When Co₃Zn₂Ge (space group No. 164) is calculated with RPA@r2SCAN, the formation energy is -0.07 eV per atom.
When Ca2RuSbO6 (space group C2/m) is calculated with MS-PBEl, the magnetic moment is 0.10 μB per atom.
When Zr₃Ir₄Ge₄ (space group No. 71) is calculated with DFT-r2SCAN, the volume is 16.7 Å³ per atom.
We ran DFT-PBEsol on CaPbSn2O6 (space group Fm-3m) and found that its formation energy is -1.80 eV per atom.
When Hg4SSe3 (space group Pmm2) is calculated with DFT-PBEsol, the lowest optical phonon at the zone centre (negative if imaginary) is 18.37 cm⁻¹.
When ScAu₄Sn (space group No. 216) is calculated with DFT-PBEsol, the formation energy is -0.29 eV per atom.
We ran DFT-r2SCAN on Pb2SiGe2 (space group R3m) (on the lattice of Sn2SiGe2) and found that its calculated band gap is 0.00 eV.
We ran WC on RuPd₂NiSi₄ (space group No. 6) and found that its density of states within about 0.2 eV of the Fermi level is 0.246 states/eV per atom.
We ran MACE-MPA-0 (machine-learned potential) on PuIr2Si2 (space group P4/nmm) (+2.25% uniaxial strain along [110], other dimensions held) (remark: not the ground state) and found that its energy relative to the unstrained cell is 5.410 meV/atom and its uniaxial stress, positive in tension is 4.372 GPa.
When Co₂Cu₅Ni₅ (space group No. 12) ((001) in-plane biaxial strain of +0.75%) is calculated with DFT-HSE06 (remark: doubtful: the average over energy may be far from the value at the Fermi level itself, and can even change the other way), the density of states within about 0.4 eV of the Fermi level is 0.267 states/eV per atom.
We ran PET-OMat-S (machine-learned potential) on Cd3SbCl3 (space group Pm-3m) and found that its bulk modulus is 39 GPa.
We ran r2SCAN+D4 on C8H10N14O4 (space group P-1) and found that its hole mass (harmonic mean over directions) is 1.841 m_e.
We ran GLLB-SC on NaLi₂Rh₃S₆ (space group No. 148) and found that its hole mass (harmonic mean over directions) is 1.448 m_e.
When Hf₂FeIr₃ (space group No. 65) (under uniaxial strain of -0.75% in the [001] direction) is calculated with DFT-PBEsol, the magnetic moment is 0.36 μB per atom.
When Li₃TaO₄ (space group No. 51) is calculated with DFT-PBEsol, the density is 5.484 g/cm³, the mean distance to the nearest neighbour is 1.941 Å, the lattice constant a is 6.117 Å, the lattice constant b is 3.818 Å and the lattice constant c is 6.891 Å.
We ran HISS on Mn2Fe3AlS8 (space group R-3m) and found that its largest spin moment on one atom is 4.398 μB.